- Pb2TiO4 (space group I4/mmm): HSE06 average volume per atom 14.0 Å^3/atom
- platinum palladium silicide (PtPdSi2) (space group P4/mmm, No. 123): PBEsol DOS within ~0.2 eV of E_F 0.359 states/eV per atom, average electron speed at the Fermi level 8.659 10⁵ m/s, ΔE relative to Fm-3m 22.64 meV atom⁻¹
- intermetallic Ag7Mg (space group Fmmm, No. 69): rMS-RPBEl DOS within ~0.2 eV of E_F 0.275 states/eV per atom
- intermetallic WCoCu4 (space group F-43m, No. 216): MACE-MPA-0 (machine-learned potential) (remark: without LO-TO splitting) highest phonon wavenumber at q = 0 (without LO–TO splitting) 374 1/cm
- intermetallic Ca2AuZn2 (space group Immm, No. 71): HSE06 DOS within ~0.2 eV of E_F 0.469 states/eV per atom
- sodium lanthanum titanate (space group P4/mmm, No. 123): r²SCAN average volume per atom 11.7 Å^3/atom
- intermetallic NiAu8 (space group I4/mmm, No. 139): PET-OMat-S (machine-learned potential) average volume per atom 17.2 Å^3/atom
- intermetallic Pt3Cu2 (space group R-3m, No. 166), at p = 5 GPa: PET-OMAD-S (machine-learned potential) average volume per atom 13.4 Å^3/atom
- intermetallic ScMnPt2 (space group P4/mmm, No. 123): PBEsol a-axis length 4.061 Å, cell length c 3.725 Å, ρ_calc 13.24 g/cm3, average distance from each atom to its closest neighbor 2.755 Å
- Fe4Pt (space group I4/m): WC DOS within ~0.2 eV of E_F 0.784 states/eV per atom, spin polarisation in the vicinity of the Fermi level -26.47 %, largest atomic spin magnetic moment 2.595 μB
- thorium oxydifluoride (space group Pmmn, No. 59): SCAN directionally averaged hole effective mass (harmonic mean) 1.032 m_0
- Ba4CaTe5 (space group R-3m): SCAN directionally averaged hole effective mass (harmonic mean) 0.500 m_0